Calculated properties

L10 CdPt, (110) slab | r2SCAN | E_vac − E_F: 4.42 eV
orthorhombic Zn₁₁Gd₃ (#71), (123) slab | r2SCAN | E_vac − E_F: 3.78 eV
orthorhombic BeTa (#63), (111) slab | r2SCAN | E_vac − E_F: 4.77 eV
cubic MgSc₃C (#221), (111) slab | r2SCAN | E_vac − E_F: 3.84 eV
Zr2Si (I4/mcm), (211) surface | PBEsol | E_vac − E_F: 4.07 eV
V5GaC2 (Immm), (011) surface | r2SCAN | E_vac − E_F: 3.94 eV
rhombohedral Cd₂Rh₃Ni (#166), (022̄1) slab, nonmagnetic calculation | r2SCAN | E_vac − E_F: 4.66 eV
rhombohedral Ru₃CoLu₂ (#166), (101̄1) slab | r2SCAN | E_vac − E_F: 3.01 eV
orthorhombic In₂IrSr (#63), (010) slab | r2SCAN | E_vac − E_F: 2.38 eV
hexagonal Be₅Hf (#191), (202̄1) slab | r2SCAN | E_vac − E_F: 4.43 eV
Ti2CS (P63/mmc), (10-12) surface | r2SCAN | E_vac − E_F: 3.17 eV
orthorhombic Al₉Ni₂Sr₃ (#71), (001) slab, nonmagnetic calculation | r²SCAN+rVV10 | E_vac − E_F: 2.95 eV
monoclinic IrInO₄ (#14), (111̄) slab | r2SCAN | E_vac − E_F: 5.96 eV
tetragonal Hf₄LiN₅ (#87), (001) slab | r2SCAN | E_vac − E_F: 2.22 eV
tetragonal InCuPt₂ (#123), (101) slab | r2SCAN | E_vac − E_F: 4.65 eV
cubic Zn₃W (#221), (310) slab | r2SCAN | E_vac − E_F: 4.07 eV
Ti2GaN (P63/mmc), (10-12) surface | r²SCAN+rVV10 | E_vac − E_F: 3.65 eV
trigonal TaTi₄Ge₃ (#162), (21̄1̄2) slab | r2SCAN | E_vac − E_F: 4.08 eV
orthorhombic Ga₃Cu₂Mg (#71), (121) slab | r2SCAN | E_vac − E_F: 4.26 eV
rhombohedral AlFe₈ (#148), (31̄2̄1) slab | r2SCAN | E_vac − E_F: 3.99 eV
orthorhombic CuRh₂Sr₂ (#71), (001) slab | r2SCAN | E_vac − E_F: 1.95 eV
monoclinic Ta₅HfC₆ (#12), (131) slab | r2SCAN | E_vac − E_F: 3.41 eV
orthorhombic Zn₂PdCa₂ (#71), (013) slab | r²SCAN+rVV10 | E_vac − E_F: 3.14 eV
orthorhombic IrSnO₄ (#65), (100) slab | r2SCAN | E_vac − E_F: 5.81 eV
TaNi5 (Cmmm), (010) surface, no spin | r²SCAN+rVV10 | E_vac − E_F: 4.49 eV
orthorhombic Pd₂Mg (#62), (010) slab | r2SCAN | E_vac − E_F: 4.25 eV
rhombohedral GaAcN (#166), (0001) slab | r2SCAN | E_vac − E_F: 1.71 eV
Pd5Si (C2/m), (023) surface | r2SCAN | E_vac − E_F: 4.95 eV
monoclinic Sn₃PtLa₃ (#12), (101̄) slab | r2SCAN | E_vac − E_F: 3.04 eV
orthorhombic Hf₅C₄N (#71), (105) slab | r2SCAN | E_vac − E_F: 3.44 eV
orthorhombic InZnIr (#47), (110) slab | r2SCAN | E_vac − E_F: 4.08 eV
monoclinic Ta₇S₁₂ (#12), (001) slab | r²SCAN+rVV10 | E_vac − E_F: 6.04 eV